Calculated properties

[CCSD(T)//ωB97X-D3(BJ)] gas-phase dissociative electron attachment e⁻ + SiHEt → SiH⁻ + C2H5 (remark: not checked against measurements): Eth (thermochemical, 0 K) = 1.67 eV
[ωB97M-V//ωB97X-D3(BJ)] appearance of F⁺ from gaseous ClF3 under electron impact (co-products: ClF2 + 2 e⁻) (remark: not checked against measurements): Eth (thermochemical, 0 K) = 19.44 eV
[r2SCAN-D4//ωB97X-D3(BJ)] the gas-phase dissociative electron attachment e⁻ + TiCl2Br2 → TiCl2Br + Br⁻ (remark: not checked against measurements): Eth (thermochemical, 0 K) = 0.19 eV
[r2SCAN-D4//ωB97X-D3(BJ)] gas-phase dissociative electron attachment e⁻ + MeC≡CMe → CH3CCCH2 + H⁻, parent molecule: 2-butyne (remark: not checked against measurements): Eth (thermochemical, 0 K) = 2.83 eV